With HISS, we obtain for RbHgTlCl6 (P312) a theoretical E_gap of 3.81 eV.

Calculations on LaTlSeTe (R3m) with r²SCAN yield a volume of 35.3 A^3/atom.

With r²SCAN, we obtain for a neutral S vacancy (site 1 of 2) in CsRbNa2S2 (P4mm) (48-atom cell, from the pure elements) a ΔEf of 4.72 eV.

Calculations on the (10-10) hexagonal intermetallic CsSnBi surface (#186) (7.9 Å thick film) with r²SCAN yield a surface formation energy of 0.39 J/m2.